DFT results

[rev-vdW-DF2] decomposition of surface-bound CH₃C(CH)CHC(C)CH₂ to surface-bound CH₃C(C)CHC(C)CH₂ and hydrogen adatom on Ru(101̄5) (remark: this method missed its lab check): activation barrier from the adsorbed reactant = 0.59 eV
[HISS] an O vacancy in amorphous Ga-Zn oxide (Ga:Zn = 1:5), mean over sites (remark: a learned potential made the glass; leaves out levels buried in the valence band, so may be too shallow): filled Kohn-Sham defect level relative to the conduction band minimum (charge 0) = -2.17 eV
[HSE06 hybrid DFT] t-Hf₀.₅Zr₀.₅O₂:Bi (P42/nmc) with 18.8% Bi on the cation sublattice and 4.69% charge-compensating V_O on the O sublattice, 0 GPa, Hf₁₃Zr₁₃Bi₆O₆₁ quasirandom supercell, single configuration (remark: not checked against measurements; the tetragonal cell is distorted, and is tetragonal only on average): shortest edge of the pseudocubic cell = 5.176 Å, middle edge of the pseudocubic cell = 5.180 Å, longest edge of the pseudocubic cell = 5.214 Å
[RPBE//rev-vdW-DF2] elementary step MoO(OH)Br₂* → MoO₂Br₂* + H* on β-Mo₂N(001) (Mo/N termination): activation barrier from the adsorbed reactant = 0.94 eV
[DFT-LDA] Mg/Zr co-substituted wurtzite AlN with cation-site fractions of 16.7% Mg and 16.7% Zr, (0001) film, εxx = εyy = 0%, single SQS cell (Al₃₂Mg₈Zr₈N₄₈) (remark: not checked against measurements): lattice constant a = 3.226 Å, lattice constant c = 4.985 Å
[rev-vdW-DF2] HN(CH₃)₂* → N(CH₃)₂* + H* on the N-terminated ε-TaN(101̄1) surface (remark: not checked against measurements): reaction energy (each species adsorbed separately) = -0.88 eV
[r²SCAN on HSE06 geometries] zinc-blende SiGe in F-43m, interstitial F, an ordered alloy, charge 0, spin 1/2, about Cs symmetry, nucleus: Ge with 4 Si at 2.38 to 2.41 Å, 3.26 Å from the atom with the most spin (remark: this charge is never the stable one): net spin on the atom (in its Voronoi cell) = 0.013 electrons
[HSE06 hybrid DFT] baddeleyite-type hafnium oxide, pair made of interstitial F and a substitutional Al impurity at the Hf site, charge -1, spin 1/2, about C1 symmetry, nucleus: O with 1 O at 2.07 Å and 3 Hf at 2.08 to 2.16 Å, 2.07 Å from the atom with the most spin (remark: this charge is never the stable one): isotropic ¹⁷O hyperfine coupling a = -53.1 MHz, axial ¹⁷O hyperfine coupling b (A∥ = a + 2b) = -60.0 MHz, quadrupole coupling eQVzz/h of ¹⁷O = -3.93 MHz, field-gradient asymmetry η = 0.33, net spin on the atom (in its Voronoi cell) = 0.354 electrons, net s spin on the atom (in its PAW sphere) = 0.009 electrons
[r²SCAN+rVV10] NH₃/diamond(111) with 1 ML of H atop the surface C atoms, molecular adsorbate, areal density 1.14 nm⁻²: shortest nonbonded distance from adsorbate N to surface H = 2.70 Å, largest change in N-H bond length on adsorption = 0.001 Å
[r²SCAN+rVV10] 1,3-dimethylimidazol-2-ylidene adsorbed on amorphous Si3N4 with 4.3 NH2 and 4.3 NH per nm², molecular adsorbate, areal density 0.86 nm⁻² (remark: one small patch, and a learned potential made the glass; the surface is metastable, as it has a lower form): net Bader charge on the adsorbate = 0.04 e, vacuum level shift on adsorption = -0.29 eV
[rev-vdW-DF2] saturated AlN(101̄0) with one Al–NH₂ bond per topmost Al and one N–H bond per topmost N, band of the Al-N stretch of NH2 bonded to Al (mixed with the motion of the slab's own bonds; 2 modes per cell) at the reacting site before the step N-H* + SiMe3(NMe2) → N-SiMe3* + HNMe2, cell area 0.9 nm² (remark: not checked against measurements): infrared intensity (per cell, field normal to the surface) = 41 km/mol
[ωB97M-V//PBE0-D3(BJ)] gas-phase reaction Be(NMe2)2 → BeH(NMe2) + MeN=CH2 (remark: not checked against measurements; the saddle lies below the separated products): activation enthalpy at 298 K (one step) = 168.1 kJ/mol, Gibbs energy of activation at 298 K and 1 bar (one step) = 166 kJ/mol, Gibbs energy of activation at 500 K and 1 bar (one step) = 164 kJ/mol, Gibbs energy of activation at 700 K and 1 bar (one step) = 162 kJ/mol
[LC-ωPBE-D3(BJ)/SMD//B3LYP-D4] the aqueous cleavage of the Si-O bond of Si(OH)2F-OSiH3 (a cluster model of SiO2) by HF with HCl, 3 further explicit waters, etchant at 1 mol/L, its parts already together, associative path (remark: this method missed its lab check): Gibbs energy barrier at 25 °C (largest rise from the reactants or any minimum reached first) = 50.6 kJ/mol, log10 of the Eyring rate per bond in s⁻¹ (25 °C, 1 mol/L of preassociated etchant) = 3.9
[PBEsol ΔSCF on r²SCAN+rVV10 geometries] clean W(110) surface, surface W atom (bonded to 10 W, and to 2 C and N of the adsorbate; level with the adsorbate-free surface's top heavy atom) beside intact adsorbed imidazole, surface coverage 0.88 nm⁻² (remark: its lab check passed, but had no case like this): core-level W 4f7/2 binding energy (from the Fermi level, calibrated to one measured line) = 31.14 eV, core-level W 4f7/2 binding-energy shift (relative to the substrate's own line) = -0.25 eV
[r²SCAN+rVV10] single Si adatom on a MoS₂ monolayer (remark: functionals disagree on its spin): distance to the nearest S atom (at its lowest site) = 2.16 Å, height above the clean surface's outermost atom (at its lowest site) = 2.17 Å, Bader charge (at its lowest site) = 0.57 e, magnitude of its Hirshfeld spin moment (at its lowest site) = 1.15 μB
[r²SCAN+rVV10] Pca2₁ HfO₂ with 3.12% V on cation sites and 1.56% N on anion sites, 0 GPa, Hf₃₁VO₆₃N quasirandom supercell, single configuration (remark: not checked against measurements): Hill bulk modulus = 205 GPa, Hill shear modulus = 114 GPa